- zinc interstitial in amorphous Nb2O5, Fermi level in the centre of the gap: r2SCAN meta-GGA (remark: not checked against measurements; a learned potential made the glass) most stable charge state 2 e
- short-circuited Ru(0001)/wurtzite Al0.86B0.14N(0001)/Ru(0001) capacitor, N = 8 cation planes, ordered zigzag-chain alloy, hcp Ru electrodes strained to the film, single domain, planes counted starting at the tail-side interface of P: r²SCAN+rVV10 (remark: not checked against measurements; an interface reacted) out-of-plane polar cation-anion offset in cation plane 7 0.57 Å, out-of-plane polar cation-anion offset in cation plane 8 0.60 Å
- hydroxylated monoclinic HfO2(001), with 7.6 bridging OH per nm², etch step *Hf + *OH + HF(g) + HF(g) → *Hf-F + HF(g) + H2O(g) (HF turning OH into H2O, with a second HF as the proton's relay), 1.06 nm² cell: r²SCAN+rVV10 (remark: not checked against measurements) co-adsorption energy of both molecules before reaction (negative if bound) -1.43 eV, reaction energy (from the separated reactants to the separated products) 0.20 eV, reaction energy (from the separated reactants to the separated products, at the best site found) -0.46 eV, reaction energy (from the separated reactants to the adsorbed products, before desorption) -1.85 eV
- gas-phase dissociative ionization e⁻ + SbCl3(NHMe2) → SbCl3 + HNMe2⁺ + 2 e⁻: ωB97M-V//ωB97X-D3(BJ) (remark: not checked against measurements) thermochemical threshold energy at 0 K 8.81 eV
- non-crystalline Ga2O3, O atom (bonded to 2 Ga at 1.83 to 1.89 Å), sample 5, generated by quenching, no defect introduced: r2SCAN meta-GGA (remark: such values missed their lab check; a learned potential made the glass; the sign means little, as η is near 1) quadrupole coupling C_Q of ¹⁷O -4.82 MHz, field-gradient asymmetry η 0.98
- amorphous Al2O3 film on bixbyite-phase In2O3(001), O atom (bonded to 1 Mg at 2.10 Å and 3 In at 2.10 to 2.23 Å; bonded to the added Mg; 2.4 Å into the bixbyite In2O3 from the interface) at Mg on In's site with added H (charge 0; 3.8 Å into the bixbyite In2O3 from the interface) in a stack: HSE06 hybrid DFT (remark: one small model of the interface) intrinsic-atomic-orbital (IAO) charge of O (ground state) -0.94 e
- HfO2 (polar orthorhombic, No. 29) doped with Si and Sn on 6.25% and 6.25% of the cation sites respectively, 0 GPa, one Hf28Si2Sn2O64 quasirandom supercell, lowest of the unconstrained ferroelectric switching paths found, 32 formula units: r²SCAN+rVV10 (remark: not checked against measurements; the polar phase is strongly distorted; the path passes a structure below both polar states; the saddle is unconfirmed) switching barrier 15.9 meV per formula unit
- quartz (silica) in #154, pair made of Mg substituting for Si and Ge substituting for Si (Mg_Si–Ge_Si), charge -1, spin 1/2, about C1 symmetry, nucleus: O with 1 Ge at 1.74 Å and 1 Mg at 1.97 Å, with the most spin: PBEsol on HSE06 geometries (remark: HSE06, which gave the structure, may spread the hole too far) isotropic ¹⁷O hyperfine coupling a -19.7 MHz, axial ¹⁷O hyperfine coupling b (A∥ = a + 2b) -64.6 MHz, quadrupole coupling eQVzz/h of ¹⁷O 7.51 MHz, net spin on the atom (in its Voronoi cell) 0.439 electrons
- bare Si0.5Ge0.5(100), with buckled dimers (p(2×2)), Ti atom (in Cl3Ti; bonded to 3 Cl, and to 2 Ge and 2 Si of the surface) of reacted TiCl4 (split into Cl3Ti (on Ge and Si) and Cl (on Si)), coverage 0.82 per nm²: r²SCAN+rVV10 (remark: one random arrangement of the alloy; other products may be lower) shortest bond length Ti-Cl 2.20 Å, longest bond length Ti-Cl 2.50 Å, shortest bond length Ti-Ge (to the surface) 2.57 Å, longest bond length Ti-Ge (to the surface) 2.67 Å, shortest bond length Ti-Si (to the surface) 2.95 Å, longest bond length Ti-Si (to the surface) 3.07 Å
- sphalerite zinc selenide, Pb substituting for Zn (Pb_Zn), total magnetic moment 1 μB for q = +1 and 0 μB for q = 0: r2SCAN meta-GGA (remark: such values missed their lab check) emission width at 0 K (electron capture at charge +1) 0.19 eV, emission width at 0 K (hole capture at charge 0) 0.17 eV
- a-InGaZnO (In:Ga:Zn = 3:2:1), H atom (neighbours Zn at 1.64 Å (which has 3 O), Ga at 1.72 Å (4 O); nearest O at 2.50 and 2.55 Å) at an O vacancy holding one H (charge +1; as H on metal; the missing O was bonded to 1 In, 1 Ga and 1 Zn; nearest metals Ga at 1.8 Å, Zn at 1.9 Å, In at 2.3 Å, Ga at 3.2 Å and Ga at 3.5 Å): LAK on r²SCAN geometries (remark: such values missed their lab check, which had only other elements; a learned potential made the glass) quadrupole coupling C_Q of ²H 0.086 MHz, field-gradient asymmetry η 0.10
- monoclinic HfO2(001)/amorphous SiO2 stack, Hf atom (bonded to 5 O at 1.90 to 2.19 Å; 2.1 Å from the defect's centre; 1.7 Å into the monoclinic HfO2 from the interface) at an O vacancy (charge 0; 3.5 Å into the monoclinic HfO2 from the interface) in a stack: r²SCAN ΔSCF on HSE06 geometries (remark: atoms' shifts narrowly missed their lab check; one small model of the interface; the frozen core made Hf's shifts 21% too large in test molecules) core-level Hf 4f binding-energy shift (relative to the same atom without the defect) -0.78 eV
- the gas-phase dissociative electron attachment e⁻ + SeH(OSiMe3) → Se(OSiMe3) + H⁻: CCSD(T)//ωB97X-D3(BJ) (remark: not checked against measurements) thermochemical threshold energy at 0 K 2.26 eV
- otherwise H-covered 4H-SiC(0001) with bilayer steps, reaction SiH3* + H* → SiH2* + H2(g) (elimination from an adsorbed fragment; the group's H leaves with the other site's H) at an atom of a step's edge and a top atom bonded to it (C-SiH3 and Si-H), 2.62 nm² cell: RPBE//r²SCAN+rVV10 (remark: not checked against measurements) reaction energy (to the separated products) 1.50 eV, reaction energy (to the adsorbed products, before desorption) 1.50 eV, desorption energy of the gaseous product -0.01 eV
- a single Mg adatom on bare GaN(10-10): HSE06+D3(BJ)//r²SCAN+rVV10 (remark: the same calculation in r2SCAN+rVV10 missed its lab check on metal adatoms; the adatom is metastable, as it's lower once it enters or rearranges the surface) adsorption energy from the free atom (negative if bound) -1.762 eV
- a-InGaZnO (In:Ga:Zn = 3:1:2), O atom (bonded to 1 In, 1 Ga and 1 Zn; to 1 In, 1 Ga and 2 Zn without the defect; 3.14 Å from the defect) at interstitial H (charge +1; as a hydroxyl; nearest metals Zn at 2.4 Å, Zn at 2.5 Å, Zn at 2.7 Å, Zn at 2.8 Å and Ga at 3.1 Å): r2SCAN meta-GGA (remark: not checked against measurements; a learned potential made the glass; without the cell's charged background, about 0.2 eV higher per unit of positive charge; with the core hole its sign may differ) initial-state O 1s binding-energy shift (relative to its element's mean in the defect-free film) -0.03 eV, initial-state O 1s binding-energy shift (relative to the same atom without the defect) -0.61 eV